Computed values

Q: What does r²SCAN give for a Re_Si center in ZrSiO4 (I41/amd)?
A: The Bader charge of the Re atom (defect charge +3) is 2.99 e, the Bader charge of the Re atom (defect charge +2) is 2.71 e, the Bader charge of the Re atom (defect charge +1) is 2.43 e, the Bader charge of the Re atom (defect charge 0) is 2.11 e, the Bader charge of the Re atom (defect charge -3) is 1.11 e and the Bader charge of the Re atom (defect charge -5) is 0.38 e.

Q: What does r²SCAN give for a Re_Pb center in PbZrO3 (Pbam) (Wyckoff position 4h, coordinated by 8 O at 2.73 Å on average)?
A: The Bader charge of the Re atom (defect charge -2) is 0.63 e and the Bader charge of the Re atom (defect charge -3) is 0.37 e.

Q: What does r²SCAN give for Re on Nb's site in ferroelectric LiNbO3 (R3c)?
A: The Bader charge of the Re atom (defect charge +2) is 3.15 e, the Bader charge of the Re atom (defect charge +1) is 2.90 e, the Bader charge of the Re atom (defect charge 0) is 2.65 e and the Bader charge of the Re atom (defect charge -1) is 2.38 e.

Q: What does r²SCAN give for a Re_Zn center in ordered Mg0.5Zn0.5O (Pmc21) (chemically ordered alloy) (remark: this charge state isn't settled)?
A: The Bader charge of the Re atom (defect charge +1) is 1.59 e.